Computed values

GGA-PBEsol run on orthorhombic TaNbSb2(010) surface [Imm2], 3.7 Å film finished: specific surface energy = 1.49 J/m^2
GGA-PBEsol run on rhombohedral In3Al2P5(11-20) surface [R3m], 6.1 Å film finished: average nearest-neighbor distance ⟨d_NN⟩ = 2.432 Å, distance between the top and bottom atomic planes of the slab = 4.679 Å, smallest interatomic separation = 2.318 Å